DFT results

[DFT-r2SCAN] NaAlSn5 in P1, temperature: 900, carriers: holes, doping: 19: 1/τ_POP (holes, pure crystal, 900 K) = 68.4 per ps, hole deformation potential Ξ_h = 1.7 eV, ion-clamped dielectric constant passed to AMSET = 16.5
[AMSET without the carriers' screening of phonons (r²SCAN's bands fitted to HSE06's, with spin-orbit coupling)] HgMo3S6 in P6322, temperature: 900, bands: hse06, carriers: holes, doping: 19: 1/τ_POP (holes, pure crystal, 900 K) = 9.5 per ps, S (AMSET, p = 10¹⁹ cm⁻³, T = 900 K) = 393 uV/K